First-principles data

1. orthorhombic RbKMg$_{6}$Cd$_{2}$P$_{6}$ (space group #42): PET-MAD-S 1.6+D3(BJ) (machine-learned potential) Hill-averaged shear modulus G$_{H}$ 19.05 GPa, VRH Young's modulus 48.08 GPa, highest Γ-point phonon frequency of the simulation cell 403.5 cm-1, ΔH$_{mix}$ relative to KMg$_{3}$CdP$_{3}$ (Pmm2) and RbMg$_{3}$CdP$_{3}$ (Pmm2) 0.694 meV per atom, Poisson's ratio from the Hill-averaged bulk and shear moduli 0.262, longitudinal sound velocity v$_{l}$ (polycrystalline) 4.438 km/s
2. monoclinic BeZnTeS (space group #8): DFT-PBEsol Hill-averaged shear modulus G$_{H}$ 35.53 GPa, VRH Young's modulus 90.60 GPa, highest Γ-point phonon frequency of the simulation cell 515.8 cm-1, ΔH$_{mix}$ relative to BeZnTe$_{2}$ (R3m) and BeZnS$_{2}$ (R3m) 60.39 meV per atom, Poisson's ratio from the Hill-averaged bulk and shear moduli 0.275, longitudinal sound velocity v$_{l}$ (polycrystalline) 4.921 km/s
3. Cs8S2TeSe (space group C2/m): DFT (r2SCAN) Hill-averaged shear modulus G$_{H}$ 4.81 GPa, VRH Young's modulus 12.89 GPa, ΔH$_{mix}$ relative to Cs$_{4}$SSe (R$\bar{3}$m) and Cs$_{4}$STe (R$\bar{3}$m) 1.381 meV per atom, Poisson's ratio from the Hill-averaged bulk and shear moduli 0.341, longitudinal sound velocity v$_{l}$ (polycrystalline) 2.323 km/s, shear sound speed (polycrystalline) 1.142 km/s
4. monoclinic Sc$_{2}$SiGeO$_{7}$ (space group #4): rigid-ion Morse (force field) Hill-averaged shear modulus G$_{H}$ 72.95 GPa, VRH Young's modulus 187.0 GPa, highest Γ-point phonon frequency of the simulation cell 1076 cm-1, ΔH$_{mix}$ relative to Sc$_{2}$Si$_{2}$O$_{7}$ (P21/c) and Sc$_{2}$Ge$_{2}$O$_{7}$ (P21/c) 4.598 meV per atom, Poisson's ratio from the Hill-averaged bulk and shear moduli 0.282, longitudinal sound velocity v$_{l}$ (polycrystalline) 7.944 km/s
5. monoclinic Nb$_{4}$Pd$_{4}$SiGe$_{3}$ (space group #6): PET-OMat-S (machine-learned potential) Hill-averaged shear modulus G$_{H}$ 71.12 GPa, VRH Young's modulus 188.4 GPa, highest Γ-point phonon frequency of the simulation cell 354.5 cm-1, ΔH$_{mix}$ relative to NbPdSi (Pnma) and NbPdGe (Pnma) -0.044 meV per atom, Poisson's ratio from the Hill-averaged bulk and shear moduli 0.324, longitudinal sound velocity v$_{l}$ (polycrystalline) 5.498 km/s
6. triclinic ZnCd$_{3}$Hg$_{2}$S$_{4}$Se$_{2}$ (space group #1): PET-OMat-S (machine-learned potential) Hill-averaged shear modulus G$_{H}$ 17.95 GPa, VRH Young's modulus 48.12 GPa, highest Γ-point phonon frequency of the simulation cell 276.1 cm-1, ΔH$_{mix}$ relative to Cd$_{3}$Hg$_{3}$S$_{4}$Se$_{2}$ (P1) and Zn$_{3}$Cd$_{3}$S$_{4}$Se$_{2}$ (P1) -4.677 meV per atom, Poisson's ratio from the Hill-averaged bulk and shear moduli 0.341, longitudinal sound velocity v$_{l}$ (polycrystalline) 3.610 km/s
7. ZnIn2Se4 (space group P-42m): PET-OMat-S (machine-learned potential) Hill-averaged shear modulus G$_{H}$ 18.21 GPa, VRH Young's modulus 46.36 GPa, c$_{11}$ 48.82 GPa, c$_{12}$ 26.43 GPa, c$_{13}$ 27.22 GPa, c$_{33}$ 47.01 GPa
8. orthorhombic Rb$_{2}$AgBr$_{3}$Cl (space group #38): PET-OMat-S (machine-learned potential) Hill-averaged shear modulus G$_{H}$ 5.01 GPa, VRH Young's modulus 12.62 GPa, Poisson's ratio from the Hill-averaged bulk and shear moduli 0.261
9. Fe2HfF8 (space group I-42m): PET-OMat-S (machine-learned potential) Hill-averaged shear modulus G$_{H}$ 30.05 GPa, VRH Young's modulus 82.35 GPa, c$_{11}$ 134.1 GPa, c$_{12}$ 84.67 GPa, c$_{13}$ 85.37 GPa, c$_{33}$ 181.9 GPa
10. orthorhombic Na$_{2}$CdBr$_{2}$Cl$_{2}$ (space group #65): DFT-PBEsol Hill-averaged shear modulus G$_{H}$ 9.98 GPa, VRH Young's modulus 25.25 GPa, highest Γ-point phonon frequency of the simulation cell 205.6 cm-1, ΔH$_{mix}$ relative to Na$_{2}$CdBr$_{4}$ (Cmmm) and Na$_{2}$CdCl$_{4}$ (Cmmm) -7.901 meV per atom, Poisson's ratio from the Hill-averaged bulk and shear moduli 0.265, longitudinal sound velocity v$_{l}$ (polycrystalline) 2.980 km/s
11. NaBGeO4 (space group I-4): SevenNet-0 (machine-learned potential) Hill-averaged shear modulus G$_{H}$ 43.48 GPa, VRH Young's modulus 110.9 GPa, c$_{11}$ 155.5 GPa, c$_{12}$ 41.41 GPa, c$_{13}$ 57.72 GPa, c$_{33}$ 117.3 GPa
12. orthorhombic TiTaMo$_{3}$ (space group #42): PET-MAD-S 1.6 (machine-learned potential) Hill-averaged shear modulus G$_{H}$ 64.45 GPa, VRH Young's modulus 171.1 GPa, Poisson's ratio from the Hill-averaged bulk and shear moduli 0.327, longitudinal sound velocity v$_{l}$ (polycrystalline) 4.869 km/s, shear sound speed (polycrystalline) 2.468 km/s, Debye temperature from elastic constants 325.4 K
13. monoclinic BaIn$_{4}$Sb$_{2}$ (space group #12): PET-MAD-S 1.6 (machine-learned potential) Hill-averaged shear modulus G$_{H}$ 13.76 GPa, VRH Young's modulus 35.34 GPa, Poisson's ratio from the Hill-averaged bulk and shear moduli 0.284, longitudinal sound velocity v$_{l}$ (polycrystalline) 2.674 km/s, shear sound speed (polycrystalline) 1.467 km/s, Debye temperature from elastic constants 154.7 K
14. tetragonal MgBeSn$_{2}$As$_{4}$ (space group #82): PET-MAD-S 1.6 (machine-learned potential) Hill-averaged shear modulus G$_{H}$ 31.12 GPa, VRH Young's modulus 78.99 GPa, c$_{11}$ 82.52 GPa, c$_{12}$ 42.81 GPa, c$_{13}$ 43.67 GPa, c$_{33}$ 88.44 GPa
15. monoclinic Pd$_{2}$Au$_{2}$Ag$_{3}$ (space group #12): EAM (force field) Hill-averaged shear modulus G$_{H}$ 37.62 GPa, VRH Young's modulus 104.0 GPa, Poisson's ratio from the Hill-averaged bulk and shear moduli 0.383, longitudinal sound velocity v$_{l}$ (polycrystalline) 3.807 km/s, shear sound speed (polycrystalline) 1.659 km/s, Debye temperature from elastic constants 220.7 K
16. orthorhombic Ni$_{7}$Li$_{3}$Cu$_{2}$ (space group #25): MACE-MPA-0 (machine-learned potential) Hill-averaged shear modulus G$_{H}$ 50.81 GPa, VRH Young's modulus 132.2 GPa, highest Γ-point phonon frequency of the simulation cell 459.5 cm-1, ΔH$_{mix}$ relative to Ni$_{7}$Cu$_{5}$ (Pmm2) and Ni$_{7}$Li$_{5}$ (Pmm2) -20.54 meV per atom, Poisson's ratio from the Hill-averaged bulk and shear moduli 0.301, longitudinal sound velocity v$_{l}$ (polycrystalline) 5.133 km/s
17. Cs2MgCl4 (space group I4/mmm): revPBE0 Hill-averaged shear modulus G$_{H}$ 7.99 GPa, VRH Young's modulus 20.25 GPa, c$_{11}$ 28.74 GPa, c$_{12}$ 8.98 GPa, c$_{13}$ 7.93 GPa, c$_{33}$ 23.86 GPa
18. cubic CaMgAgGa (space group #216): PET-OMAD-S (machine-learned potential) Hill-averaged shear modulus G$_{H}$ 18.63 GPa, VRH Young's modulus 49.47 GPa, c$_{11}$ 61.49 GPa, c$_{12}$ 40.89 GPa, c$_{44}$ 27.69 GPa, Poisson's ratio from the Hill-averaged bulk and shear moduli 0.327
19. fluorite-type PtSn$_{2}$: PET-MAD-S 1.6 (machine-learned potential) Hill-averaged shear modulus G$_{H}$ 22.65 GPa, VRH Young's modulus 61.93 GPa, c$_{11}$ 122.4 GPa, c$_{12}$ 55.49 GPa, c$_{44}$ 17.36 GPa, Poisson's ratio from the Hill-averaged bulk and shear moduli 0.367
20. orthorhombic Ba$_{2}$HgAsP (space group #36): MACE-MPA-0 (machine-learned potential) Hill-averaged shear modulus G$_{H}$ 17.62 GPa, VRH Young's modulus 45.31 GPa, highest Γ-point phonon frequency of the simulation cell 214.8 cm-1, ΔH$_{mix}$ relative to Ba$_{2}$HgAs$_{2}$ (Cmc21) and Ba$_{2}$HgP$_{2}$ (Cmc21) -3.836 meV per atom, Poisson's ratio from the Hill-averaged bulk and shear moduli 0.286, longitudinal sound velocity v$_{l}$ (polycrystalline) 3.141 km/s
21. Ni2Cu3Al3 (space group P-62m): DFT-PBEsol Hill-averaged shear modulus G$_{H}$ 72.49 GPa, VRH Young's modulus 187.7 GPa, c$_{11}$ 248.2 GPa, c$_{12}$ 117.5 GPa, c$_{13}$ 102.1 GPa, c$_{33}$ 233.7 GPa
22. orthorhombic Au$_{3}$TaSe$_{2}$S$_{2}$ (space group #35): hybrid DFT (HSE06) Hill-averaged shear modulus G$_{H}$ 18.00 GPa, VRH Young's modulus 45.74 GPa, ΔH$_{mix}$ relative to Au$_{3}$TaSe$_{4}$ (P$\bar{4}$3m) and Au$_{3}$TaS$_{4}$ (P$\bar{4}$3m) -3.772 meV per atom, Poisson's ratio from the Hill-averaged bulk and shear moduli 0.270, longitudinal sound velocity v$_{l}$ (polycrystalline) 2.758 km/s, shear sound speed (polycrystalline) 1.547 km/s
23. monoclinic Hf$_{7}$TiMo$_{2}$Ir$_{6}$ (space group #5): MACE-MPA-0 (machine-learned potential) Hill-averaged shear modulus G$_{H}$ 73.60 GPa, VRH Young's modulus 195.9 GPa, highest Γ-point phonon frequency of the simulation cell 208.2 cm-1, ΔH$_{mix}$ relative to Ti$_{4}$MoIr$_{3}$ (I4/mmm) and Hf$_{4}$MoIr$_{3}$ (I4/mmm) 12.78 meV per atom, Poisson's ratio from the Hill-averaged bulk and shear moduli 0.331, longitudinal sound velocity v$_{l}$ (polycrystalline) 4.280 km/s
24. monoclinic Fe$_{2}$CoPdNi$_{2}$ (space group #12): MACE-MPA-0 (machine-learned potential) Hill-averaged shear modulus G$_{H}$ 65.53 GPa, VRH Young's modulus 173.8 GPa, Poisson's ratio from the Hill-averaged bulk and shear moduli 0.326, longitudinal sound velocity v$_{l}$ (polycrystalline) 5.326 km/s, shear sound speed (polycrystalline) 2.707 km/s, Debye temperature from elastic constants 392.3 K
25. monoclinic K$_{2}$PbGe$_{2}$Se$_{4}$ (space group #12): MACE-MPA-0 (machine-learned potential) Hill-averaged shear modulus G$_{H}$ 7.83 GPa, VRH Young's modulus 20.56 GPa, highest Γ-point phonon frequency of the simulation cell 209.7 cm-1, Poisson's ratio from the Hill-averaged bulk and shear moduli 0.313, longitudinal sound velocity v$_{l}$ (polycrystalline) 2.485 km/s, shear sound speed (polycrystalline) 1.297 km/s
26. NbMo3Ir6Co6 (space group Imm2): PET-OMat-S (machine-learned potential) Hill-averaged shear modulus G$_{H}$ 141.3 GPa, VRH Young's modulus 360.3 GPa, highest Γ-point phonon frequency of the simulation cell 276.7 cm-1, ΔH$_{mix}$ relative to Mo$_{2}$Ir$_{3}$Co$_{3}$ (P$\bar{6}$m2) and Nb$_{2}$Ir$_{3}$Co$_{3}$ (P$\bar{6}$m2) -1.796 meV per atom, Poisson's ratio from the Hill-averaged bulk and shear moduli 0.275, longitudinal sound velocity v$_{l}$ (polycrystalline) 5.593 km/s
27. tetragonal Pt$_{4}$Ag$_{5}$ (space group #139): SevenNet-l3i5 (machine-learned potential) Hill-averaged shear modulus G$_{H}$ 29.15 GPa, VRH Young's modulus 82.09 GPa, c$_{11}$ 199.6 GPa, c$_{12}$ 110.9 GPa, c$_{13}$ 135.1 GPa, c$_{33}$ 176.8 GPa
28. orthorhombic Cd$_{2}$HgSSe$_{2}$ (space group #36): DFT-PBEsol Hill-averaged shear modulus G$_{H}$ 15.24 GPa, VRH Young's modulus 41.81 GPa, Poisson's ratio from the Hill-averaged bulk and shear moduli 0.372, longitudinal sound velocity v$_{l}$ (polycrystalline) 3.451 km/s, shear sound speed (polycrystalline) 1.559 km/s
29. orthorhombic Sc$_{3}$AlO (space group #47): SevenNet-l3i5 (machine-learned potential) (remark: doubtful: it relaxed to a cell whose proportions differ from the given one's by over 8%) Hill-averaged shear modulus G$_{H}$ 30.11 GPa, VRH Young's modulus 80.11 GPa, Poisson's ratio from the Hill-averaged bulk and shear moduli 0.330, longitudinal sound velocity v$_{l}$ (polycrystalline) 5.898 km/s, shear sound speed (polycrystalline) 2.970 km/s, Debye temperature from elastic constants 383.4 K
30. hexagonal Ti$_{6}$Bi$_{2}$P (space group #189): MACE-MPA-0 (machine-learned potential) Hill-averaged shear modulus G$_{H}$ 56.79 GPa, VRH Young's modulus 145.9 GPa, c$_{11}$ 211.9 GPa, c$_{12}$ 93.53 GPa, c$_{13}$ 83.99 GPa, c$_{33}$ 119.7 GPa
31. cubic Na$_{2}$LiRhH$_{6}$ (space group #225): DFT (r2SCAN) Hill-averaged shear modulus G$_{H}$ 35.33 GPa, VRH Young's modulus 83.53 GPa, c$_{11}$ 84.14 GPa, c$_{12}$ 23.61 GPa, c$_{44}$ 39.18 GPa, Poisson's ratio from the Hill-averaged bulk and shear moduli 0.182
32. rhombohedral BaSr$_{2}$Lu$_{4}$O$_{9}$ (space group #155): SevenNet-l3i5 (machine-learned potential) Hill-averaged shear modulus G$_{H}$ 56.82 GPa, VRH Young's modulus 146.1 GPa, c$_{11}$ 203.8 GPa, c$_{12}$ 81.90 GPa, c$_{13}$ 53.74 GPa, c$_{33}$ 234.5 GPa